r2SCAN on r2SCAN+rVV10 geometries run on unsupported 6-cation-layer ZrO2 (101) slab cleaved from the tetragonal P42/nmc phase, indexed on a 3.6 × 3.6 × 5.2 Å cell, bare, doped with 2 Sm for Zr and 1 O vacancy per 45 Å² cell, dopants in the middle layers (remark: not checked against measurements; the doped film is only metastable) finished: E_sol(Sm), bixbyite Sm2O3 consumed, monoclinic ZrO2 released = -0.142 eV per Sm, absolute change on doping in the vacuum-level difference between the two faces = 0.05 eV
r2SCAN+rVV10 run on unsupported 6-cation-layer slab model of the rutile (P42/mnm) TiO2 (110) surface, 2×1 cell, bare, doped with 2 Sm for Ti and 1 O vacancy per 38 Å² cell, dopants in the outermost cation layer (remark: not checked against measurements; includes a lasting rearrangement of the host) finished: solution energy (taking up bixbyite Sm2O3 and giving off rutile TiO2) = 0.319 eV per Sm, vacuum-level step change ΔΔE_vac (doped minus undoped, dopant side minus opposite side) = -0.39 eV